When diamond (Fd-3m) with Ga on 3.12% of the C sites (5.5×10²¹ cm⁻³) (periodic array of neutral dopants, at the undoped r2SCAN lattice, no spin-orbit coupling) is calculated with TASK on r²SCAN geometries (remark: not checked against measurements; its carriers are neither clearly free nor bound), the EC(doped) − EC(undoped) with the host cores aligned is 0.255 eV, the spectral weight PKm(k) of the conduction band edge state is 86 % and the gallium character of the conduction band edge is 5.5 %.